Measurements on bulk SnSe2 (P-3m1) find a band gap of 1.0 eV. At the r2SCAN+rVV10 level, a sheet of 1T-SnSe2 (P-3m1, trigonal) (4 monolayers) shows a computed bandgap of 0.83 eV. At the HSE06@PBE level, a monoclinic AlNbO4(100) slab (C2/m, monoclinic) (5.8 Å slab) shows an IP of 8.82 eV. At the GGA-PBE level, SnSi3Ge4 (P-43m, cubic) shows a mass density of 4.321 g/cm^3, an average nearest-neighbor distance of 2.471 Å, a cell parameter a of 5.745 Å, a mean interatomic distance between silicon and its 4 nearest neighbouring atoms of 2.452 Å and a mean interatomic distance between tin and its 4 nearest neighbouring atoms of 2.603 Å. At the DFT-LDA level, W substituting for Mo in Mo2C (Pbcn) (12.5% W) shows a density of states within about 0.4 eV of the Fermi energy of 0.542 states/eV per atom. According to rSCAN, Sn at the P position (site 1 of 2) in Zn3P2 (Ia-3, cubic) (1 of 16 replaced) has a computed ε(lowest unoccupied) − ε(highest occupied) of 0.000 eV. According to PBE0@PBE, the (100) surface of SnGeO4 (P-421m) (9.3 Å film) has an electron affinity χ of 5.98 eV. At the GGA-PBEsol level, Sn4In3SbSe10 (Pm, monoclinic) shows a heat of formation of -0.39 eV/atom. At the PBE+D3(BJ) level, a sheet of NbWSe4 (Cm, monoclinic) (2 monolayers) shows a density of states within about 0.2 eV of the Fermi energy of 0.545 states/eV per atom. According to PET-OMAD-S (machine-learned potential), MgZn4Te5 (R3m, rhombohedral) has an elastic stiffness constant C44 of 16.65 GPa. At the GGA-PBEsol level, Si at the Al position (next to 1 Cu and 3 Pt) in PtCu2Al6 (P-3m1, trigonal) (doped with 16.7% silicon) shows a cell parameter a of 4.067 Å, a cell length c of 9.956 Å, a mean dopant–neighbour distance over the 4 closest atoms of 2.471 Å and a change in cell volume per atom of -2.102 %. According to SCAN, a neutral Mg vacancy in MgAl2 (Fd-3m, cubic) (calculated in a cell of 48 atoms) has a density of states within about 0.4 eV of the Fermi energy of 0.421 states/eV per atom. At the SevenNet-l3i5 (machine-learned potential) level, Mg2Zn3CdO6 (Cm) shows a transverse sound velocity vt of the polycrystalline aggregate of 2.732 km s⁻¹ and a Debye temperature derived from elastic moduli of 388.8 K.